DFT results

rutile SnO2 (P42/mnm), Al on Sn's site next to Zn on Sn's site, charge -2, spin 1/2, about Cs symmetry, nucleus: Sn with 6 O at 2.06 to 2.10 Å, 3.56 Å from the atom with the most spin / HSE06 (remark: the isotropic part lacks core polarization) / ¹¹⁹Sn isotropic hyperfine parameter: 17.7 MHz / axial component b of the tin-119 hyperfine tensor (A∥ = A_iso + 2b): -0.47 MHz